Simulation summary

formula	case	method	remark	spin magnetic moment within the atom-centered spheres of the HfCl4 at 602.02 fs into the trajectory [μB]	spin magnetic moment within the atom-centered spheres of the HfCl4 at 671.02 fs into the trajectory [μB]
initially bare amorphous HfO2, with O replaced by 2 Cl at 7.5 per nm²	recoil ejection of HfCl4 from the surface, single trajectory, E_recoil = 5.693 eV, whole-group kick of HfCl4 (shared ligands counted) outward along the normal, 2 Hf-Cl + 1 Cl-Hf anchoring bonds, Hf depth 1.39 Å below the highest atom, 1.19 nm² cell at 0 K	r²SCAN molecular dynamics	a learned potential made the glass	0.00	0.00